Calculated properties

Within r²SCAN, Sn3Au3K [Pmmn] is found to have an Au-5d N(EF) per eV per Au atom of 0.095, a Sn-5s N(EF) per eV per Sn atom of 0.085 and a Sn-5p N(EF) per eV per Sn atom of 0.49. Within r2SCAN+rVV10, Te3Se [C2/m] is found to have a Te-5s N(EF) per eV per Te atom of 0.030, a Te-5p N(EF) per eV per Te atom of 0.47 and a Se-4p N(EF) per eV per Se atom of 0.47. Within r²SCAN, Zr2Co3Sn2 [R3m] is found to have a Zr-4d N(EF) per eV per Zr atom of 0.52, a Co-3d N(EF) per eV per Co atom of 0.80, a Sn-5s N(EF) per eV per Sn atom of 0.013 and a Sn-5p N(EF) per eV per Sn atom of 0.29. Within r²SCAN, ScYLa [P4/nmm] is found to have a La-5d N(EF) per eV per La atom of 0.97, a La-4f N(EF) per eV per La atom of 0.10, an Y-4d N(EF) per eV per Y atom of 1.06 and a Sc-3d N(EF) per eV per Sc atom of 1.35. Within r²SCAN, IrLaPF [P4/nmm] is found to have a La-5d N(EF) per eV per La atom of 0.13, a La-4f N(EF) per eV per La atom of 0.027, an Ir-5d N(EF) per eV per Ir atom of 0.088, a P-3p N(EF) per eV per P atom of 0.066 and a F-2p N(EF) per eV per F atom of 0.005. Pt2Ni3Sc4 [C2/m] was studied in r²SCAN, where its Sc-3d N(EF) per eV per Sc atom equals 0.55, its Ni-3d N(EF) per eV per Ni atom equals 0.45 and its Pt-5d N(EF) per eV per Pt atom equals 0.25. Within r²SCAN, Al2Zn15Ba2 [R-3m] is found to have a Ba-5d N(EF) per eV per Ba atom of 0.48, a Zn-3d N(EF) per eV per Zn atom of 0.005 and an Al-3p N(EF) per eV per Al atom of 0.19. GaRh7 [Fm-3m] was studied in r²SCAN, where its Rh-4d N(EF) per eV per Rh atom equals 0.96, its Ga-4s N(EF) per eV per Ga atom equals 0.13 and its Ga-4p N(EF) per eV per Ga atom equals 0.10. Within r²SCAN, Ni3Co3Cr2 [Pmmm] is found to have a Cr-3d N(EF) per eV per Cr atom of 0.70, a Co-3d N(EF) per eV per Co atom of 1.01 and a Ni-3d N(EF) per eV per Ni atom of 0.52. ordered Mg0.5Zn2.5Ag2 [P4/mmm] was studied in r²SCAN, where its Ag-4d N(EF) per eV per Ag atom equals 0.031 and its Zn-3d N(EF) per eV per Zn atom equals 0.004. NiSc6Se2 [P-62m] was studied in r²SCAN, where its Sc-3d N(EF) per eV per Sc atom equals 1.25, its Ni-3d N(EF) per eV per Ni atom equals 0.51 and its Se-4p N(EF) per eV per Se atom equals 0.044. Ba3Ag2Si4 [C2/m] was studied in r²SCAN, where its Ba-5d N(EF) per eV per Ba atom equals 0.67, its Ag-4d N(EF) per eV per Ag atom equals 0.080 and its Si-3p N(EF) per eV per Si atom equals 0.58. Within r²SCAN, Al6Ag5La3 [Pmmn] is found to have a La-5d N(EF) per eV per La atom of 0.93, a La-4f N(EF) per eV per La atom of 0.088, an Ag-4d N(EF) per eV per Ag atom of 0.075 and an Al-3p N(EF) per eV per Al atom of 0.46. Within r²SCAN, RhAgSe4 [P2/m] is found to have an Ag-4d N(EF) per eV per Ag atom of 0.087, a Rh-4d N(EF) per eV per Rh atom of 0.12 and a Se-4p N(EF) per eV per Se atom of 0.16. Within r²SCAN, Sc5Rh4Sn [P4/mmm] is found to have a Sc-3d N(EF) per eV per Sc atom of 0.29, a Rh-4d N(EF) per eV per Rh atom of 0.16, a Sn-5s N(EF) per eV per Sn atom of 0.042 and a Sn-5p N(EF) per eV per Sn atom of 0.20. Within r²SCAN, Mo3Rh4 [Immm] is found to have a Mo-4d N(EF) per eV per Mo atom of 0.87 and a Rh-4d N(EF) per eV per Rh atom of 0.57. Within r²SCAN, Al2InB28 [P1] is found to have an In-5s N(EF) per eV per In atom of 0.53, an In-5p N(EF) per eV per In atom of 0.035, an Al-3p N(EF) per eV per Al atom of 0.034 and a B-2p N(EF) per eV per B atom of 0.025. Sn5Pd6Ca3 [Pmmn] was studied in r²SCAN, where its Ca-3d N(EF) per eV per Ca atom equals 0.31, its Pd-4d N(EF) per eV per Pd atom equals 0.26, its Sn-5s N(EF) per eV per Sn atom equals 0.053 and its Sn-5p N(EF) per eV per Sn atom equals 0.54. Within r²SCAN, Sn3La6N2 [I4/mmm] is found to have a La-5d N(EF) per eV per La atom of 0.11, a La-4f N(EF) per eV per La atom of 0.026, a Sn-5s N(EF) per eV per Sn atom of 0.002, a Sn-5p N(EF) per eV per Sn atom of 0.19 and a N-2p N(EF) per eV per N atom of 0.028. GaMg2Li [Fm-3m] was studied in r²SCAN, where its Ga-4s N(EF) per eV per Ga atom equals 0.055 and its Ga-4p N(EF) per eV per Ga atom equals 0.37. Within r²SCAN, Zr2CBi [R-3m] is found to have a Zr-4d N(EF) per eV per Zr atom of 0.64, a C-2p N(EF) per eV per C atom of 0.055, a Bi-6s N(EF) per eV per Bi atom of 0.016 and a Bi-6p N(EF) per eV per Bi atom of 0.52. Within r²SCAN, AuZr2Sc [P4mm] is found to have a Sc-3d N(EF) per eV per Sc atom of 0.78, a Zr-4d N(EF) per eV per Zr atom of 0.68 and an Au-5d N(EF) per eV per Au atom of 0.064. Pt4Rh4Sb [I4/mmm] was studied in r²SCAN, where its Rh-4d N(EF) per eV per Rh atom equals 1.33, its Pt-5d N(EF) per eV per Pt atom equals 0.66, its Sb-5s N(EF) per eV per Sb atom equals 0.092 and its Sb-5p N(EF) per eV per Sb atom equals 0.12. Within r²SCAN, Y4SiN3 [P6_3/mmc] is found to have an Y-4d N(EF) per eV per Y atom of 0.20, a Si-3p N(EF) per eV per Si atom of 0.24 and a N-2p N(EF) per eV per N atom of 0.012. FeNi14As [P4/mmm] was studied in r²SCAN, where its Fe-3d N(EF) per eV per Fe atom equals 0.41, its Ni-3d N(EF) per eV per Ni atom equals 1.22, its As-4s N(EF) per eV per As atom equals 0.074 and its As-4p N(EF) per eV per As atom equals 0.26. SrAg2Ge2 [I4/mmm] was studied in r²SCAN, where its Sr-4d N(EF) per eV per Sr atom equals 0.25, its Ag-4d N(EF) per eV per Ag atom equals 0.073, its Ge-4s N(EF) per eV per Ge atom equals 0.036 and its Ge-4p N(EF) per eV per Ge atom equals 0.42. Within r²SCAN, Sn3Ta2Sc4C3 [C2/c] is found to have a Sc-3d N(EF) per eV per Sc atom of 0.44, a Ta-5d N(EF) per eV per Ta atom of 0.68, a Sn-5s N(EF) per eV per Sn atom of 0.023, a Sn-5p N(EF) per eV per Sn atom of 0.20 and a C-2p N(EF) per eV per C atom of 0.083. Within r²SCAN, Al3Co2Sr [Cmcm] is found to have a Sr-4d N(EF) per eV per Sr atom of 0.48, a Co-3d N(EF) per eV per Co atom of 0.82 and an Al-3p N(EF) per eV per Al atom of 0.31. Within r²SCAN, Ni2TbGe2 [I4/mmm] is found to have a Tb-5d N(EF) per eV per Tb atom of 0.68, a Ni-3d N(EF) per eV per Ni atom of 0.78, a Ge-4s N(EF) per eV per Ge atom of 0.039 and a Ge-4p N(EF) per eV per Ge atom of 0.31. Within r²SCAN, CuMg11Sr [C2/m] is found to have a Sr-4d N(EF) per eV per Sr atom of 1.41 and a Cu-3d N(EF) per eV per Cu atom of 0.063. Ni21Er2B6 [Fm-3m] was studied in r²SCAN, where its Er-5d N(EF) per eV per Er atom equals 0.20, its Ni-3d N(EF) per eV per Ni atom equals 0.57 and its B-2p N(EF) per eV per B atom equals 0.19. Within r²SCAN, AgPd2Y6 [Immm] is found to have an Y-4d N(EF) per eV per Y atom of 1.12, a Pd-4d N(EF) per eV per Pd atom of 0.10 and an Ag-4d N(EF) per eV per Ag atom of 0.082.